Calculated properties

[r²SCAN] Ca6Cu6As3PSb2 [P-6]: excess enthalpy over a mechanical mixture of P-62m Ca3Cu3As2Sb and P-62m Ca3Cu3P2Sb = 0.198 meV atom⁻¹